harmonic transition-state theory on r2SCAN+rVV10//rev-vdW-DF2 run on the reaction Ir(Me-amd)(CO)* → Ir(CO)* + Me-amd* on Si-terminated IrSi(011) (axes b < a < c), Me-amd: N,N'-dimethylacetamidinate (remark: the same calculation in rev-vdW-DF2 missed its lab check on barriers) finished: log10 of the forward rate coefficient in s⁻¹ at 200 °C = 5.5, log10 of the forward rate coefficient in s⁻¹ at 300 °C = 6.7, log10 of the forward rate coefficient in s⁻¹ at 400 °C = 7.5, log10 of the site-normalized backward rate constant in s⁻¹ at unit coverages, 300 °C = 6.3
harmonic transition-state theory on optB88-vdW//rev-vdW-DF2 run on C–H bond scission in C5H6* to give C5H5* and H* on Ru(10-11) (remark: the same calculation in rev-vdW-DF2 missed its lab check on barriers) finished: log10 of the forward rate coefficient in s⁻¹ at 200 °C = 10.7, log10 of the forward rate coefficient in s⁻¹ at 300 °C = 11.2, log10 of the forward rate coefficient in s⁻¹ at 400 °C = 11.6, log10 of the site-normalized backward rate constant in s⁻¹ at unit coverages, 300 °C = 4.6, common logarithm of the reaction probability per molecule striking the surface from the gas at 300 °C = 0.0
harmonic transition-state theory on r2SCAN+rVV10//rev-vdW-DF2 run on dissociation of adsorbed CH3NH into adsorbed CH3N and H on Ir(111) (remark: the same calculation in rev-vdW-DF2 missed its lab check on barriers) finished: log10 of the forward rate coefficient in s⁻¹ at 200 °C = 5.0, log10 of the forward rate coefficient in s⁻¹ at 300 °C = 6.4, log10 of the forward rate coefficient in s⁻¹ at 400 °C = 7.5, log10 of the site-normalized backward rate constant in s⁻¹ at unit coverages, 300 °C = 0.8
harmonic transition-state theory on RPBE//rev-vdW-DF2 run on decomposition of adsorbed cyclo[CH2CH2CHCHCH] to adsorbed cyclopentadiene and adsorbed H on Rh(111) (remark: the saddle is mainly another motion than the bond's breaking) finished: log10 of the forward rate coefficient in s⁻¹ at 200 °C = 8.9, log10 of the forward rate coefficient in s⁻¹ at 300 °C = 9.6, log10 of the forward rate coefficient in s⁻¹ at 400 °C = 10.0, log10 of the site-normalized backward rate constant in s⁻¹ at unit coverages, 300 °C = 6.8
harmonic transition-state theory on RPBE//rev-vdW-DF2 run on the reaction Mo(OH)Cl3* → MoOCl3* + H* on Mo(110) finished: log10 of the forward rate coefficient in s⁻¹ at 200 °C = 3.4, log10 of the forward rate coefficient in s⁻¹ at 300 °C = 5.1, log10 of the forward rate coefficient in s⁻¹ at 400 °C = 6.3, log10 of the site-normalized backward rate constant in s⁻¹ at unit coverages, 300 °C = -1.0
harmonic transition-state theory on r2SCAN+rVV10//rev-vdW-DF2 run on reaction Ti(N(CH3)2)3(Cp)* → Ti(CH3NCH2)(N(CH3)2)2(Cp)* + H* on Al-terminated γ-TiAl(110) (remark: the same calculation in rev-vdW-DF2 missed its lab check on barriers; the slab's lower magnetic state isn't used) finished: log10 of the forward rate coefficient in s⁻¹ at 200 °C = 2.5, log10 of the forward rate coefficient in s⁻¹ at 300 °C = 4.2, log10 of the forward rate coefficient in s⁻¹ at 400 °C = 5.4, log10 of the site-normalized backward rate constant in s⁻¹ at unit coverages, 300 °C = 2.7, common logarithm of the reaction probability per molecule striking the surface from the gas at 300 °C = -6.8
harmonic transition-state theory on optB88-vdW//rev-vdW-DF2 run on the reaction CH2NCH2* → CH2NCH* + H* on Ni-terminated δ-Ni2Si(100) (axes b < a < c) (remark: the same calculation in rev-vdW-DF2 missed its lab check on barriers) finished: log10 of the forward rate coefficient in s⁻¹ at 200 °C = 4.9, log10 of the forward rate coefficient in s⁻¹ at 300 °C = 6.4, log10 of the forward rate coefficient in s⁻¹ at 400 °C = 7.4, log10 of the site-normalized backward rate constant in s⁻¹ at unit coverages, 300 °C = 8.1
harmonic transition-state theory on RPBE//rev-vdW-DF2 run on decomposition of SiBr3CH3* to SiBr3* + CH3* on the Si-terminated (10-11) facet of hexagonal-phase MoSi2 (remark: the reactant is unbound in this method, so this means little) finished: log10 of the forward rate coefficient in s⁻¹ at 200 °C = -5.7, log10 of the forward rate coefficient in s⁻¹ at 300 °C = -2.4, log10 of the forward rate coefficient in s⁻¹ at 400 °C = -0.1
harmonic transition-state theory on rev-vdW-DF2 run on CH3N(CH3)CH2C(CH2)O* + O* -> CH3N(CH2)CH2C(CH2)O* + OH* on Cu (111) (remark: this method missed its lab check on barriers) finished: log10 of the forward rate constant in s⁻¹ at 200 °C, per site at unit coverages = 2.4, log10 of the forward rate constant in s⁻¹ at 300 °C, per site at unit coverages = 4.2, log10 of the forward rate constant in s⁻¹ at 400 °C, per site at unit coverages = 5.4, log10 of the site-normalized backward rate constant in s⁻¹ at unit coverages, 300 °C = 5.4
harmonic transition-state theory on RPBE//rev-vdW-DF2 run on the reaction CH3CH(CH3)NCHCH* → CH3CH(CH3)N* + C2H2* on Ni/Si-terminated NiSi(111) (remark: the surface itself rearranges) finished: log10 of the forward rate coefficient in s⁻¹ at 200 °C = -2.9, log10 of the forward rate coefficient in s⁻¹ at 300 °C = -0.2, log10 of the forward rate coefficient in s⁻¹ at 400 °C = 1.7, log10 of the site-normalized backward rate constant in s⁻¹ at unit coverages, 300 °C = -1.0
harmonic transition-state theory on optB88-vdW//rev-vdW-DF2 run on reaction of W(CH3)* with H* forming W* and CH4* on W(110) (remark: the same calculation in rev-vdW-DF2 missed its lab check on barriers; only an estimate, as no saddle converged) finished: log10 of the forward rate constant in s⁻¹ at 200 °C, per site at unit coverages = 3.1, log10 of the forward rate constant in s⁻¹ at 300 °C, per site at unit coverages = 4.8, log10 of the forward rate constant in s⁻¹ at 400 °C, per site at unit coverages = 5.9, log10 of the site-normalized backward rate constant in s⁻¹ at unit coverages, 300 °C = 7.8
harmonic transition-state theory on optB88-vdW//rev-vdW-DF2 run on dissociation of adsorbed CHCHO into adsorbed C2H2 and O on Ni(111) (remark: the same calculation in rev-vdW-DF2 missed its lab check on barriers) finished: log10 of the forward rate coefficient in s⁻¹ at 200 °C = 2.1, log10 of the forward rate coefficient in s⁻¹ at 300 °C = 3.9, log10 of the forward rate coefficient in s⁻¹ at 400 °C = 5.2, log10 of the site-normalized backward rate constant in s⁻¹ at unit coverages, 300 °C = -1.6
harmonic transition-state theory on r2SCAN+rVV10//rev-vdW-DF2 run on SiBr3N(CH3)2* → SiBr2N(CH3)2* + Br* on the Si-terminated C54-TiSi2(111) surface (remark: the same calculation in rev-vdW-DF2 missed its lab check on barriers) finished: log10 of the forward rate coefficient in s⁻¹ at 200 °C = 6.1, log10 of the forward rate coefficient in s⁻¹ at 300 °C = 7.3, log10 of the forward rate coefficient in s⁻¹ at 400 °C = 8.1, log10 of the site-normalized backward rate constant in s⁻¹ at unit coverages, 300 °C = -1.5, common logarithm of the reaction probability per molecule striking the surface from the gas at 300 °C = -5.0
harmonic transition-state theory on r2SCAN+rVV10//rev-vdW-DF2 run on the reaction CH2C(C)CH2* → CH2CC* + CH2* on Al-terminated RuAl(100) (remark: the same calculation in rev-vdW-DF2 missed its lab check on barriers) finished: log10 of the forward rate coefficient in s⁻¹ at 200 °C = -10.4, log10 of the forward rate coefficient in s⁻¹ at 300 °C = -6.2, log10 of the forward rate coefficient in s⁻¹ at 400 °C = -3.2, log10 of the site-normalized backward rate constant in s⁻¹ at unit coverages, 300 °C = 4.5
harmonic transition-state theory on RPBE//rev-vdW-DF2 run on surface reaction SiCl3F* → SiCl2F* + Cl* on the Si-terminated MnP-type RhSi(011) surface (axes b < a < c) (remark: further bonds break past the saddle; the reactant is unbound in this method, so this means little) finished: log10 of the forward rate coefficient in s⁻¹ at 200 °C = 0.7, log10 of the forward rate coefficient in s⁻¹ at 300 °C = 2.8, log10 of the forward rate coefficient in s⁻¹ at 400 °C = 4.2
harmonic transition-state theory on rev-vdW-DF2 run on the reaction Mo(NH)I2* → MoI2* + NH* on Mo/N-terminated β-Mo2N(001) (remark: this method missed its lab check on barriers; the program warned about an electronic state) finished: log10 of the forward rate coefficient in s⁻¹ at 200 °C = 4.8, log10 of the forward rate coefficient in s⁻¹ at 300 °C = 6.1, log10 of the forward rate coefficient in s⁻¹ at 400 °C = 7.1, log10 of the site-normalized backward rate constant in s⁻¹ at unit coverages, 300 °C = 6.9
harmonic transition-state theory on optB88-vdW//rev-vdW-DF2 run on the reaction AlH2I* → AlH2* + I* on Al/Ni-terminated NiAl(110) (remark: the same calculation in rev-vdW-DF2 missed its lab check on barriers) finished: log10 of the forward rate coefficient in s⁻¹ at 200 °C = 12.0, log10 of the forward rate coefficient in s⁻¹ at 300 °C = 12.1, log10 of the forward rate coefficient in s⁻¹ at 400 °C = 12.2, log10 of the site-normalized backward rate constant in s⁻¹ at unit coverages, 300 °C = 11.2, common logarithm of the reaction probability per molecule striking the surface from the gas at 300 °C = 0.0
harmonic transition-state theory on r2SCAN+rVV10//rev-vdW-DF2 run on CHC* → CH* + C* reaction on aluminum-terminated θ-CuAl2(001) (remark: the same calculation in rev-vdW-DF2 missed its lab check on barriers; the surface itself rearranges) finished: log10 of the forward rate coefficient in s⁻¹ at 200 °C = 3.9, log10 of the forward rate coefficient in s⁻¹ at 300 °C = 5.5, log10 of the forward rate coefficient in s⁻¹ at 400 °C = 6.7
harmonic transition-state theory on rev-vdW-DF2 run on surface decomposition of CH2CHCH2* to CH2CHCH* + H* on the Si termination of NiSi2(111) (remark: this method missed its lab check on barriers) finished: log10 of the forward rate coefficient in s⁻¹ at 200 °C = -0.6, log10 of the forward rate coefficient in s⁻¹ at 300 °C = 2.0, log10 of the forward rate coefficient in s⁻¹ at 400 °C = 3.8, log10 of the site-normalized backward rate constant in s⁻¹ at unit coverages, 300 °C = 2.2
harmonic transition-state theory on RPBE//rev-vdW-DF2 run on dissociation of adsorbed Al(N(CH3)2)F2 into adsorbed AlF2 and adsorbed N(CH3)2 on Al/Rh-terminated RhAl(110) finished: log10 of the forward rate coefficient in s⁻¹ at 200 °C = 4.3, log10 of the forward rate coefficient in s⁻¹ at 300 °C = 5.8, log10 of the forward rate coefficient in s⁻¹ at 400 °C = 6.9, log10 of the site-normalized backward rate constant in s⁻¹ at unit coverages, 300 °C = 9.2, common logarithm of the reaction probability per molecule striking the surface from the gas at 300 °C = -2.1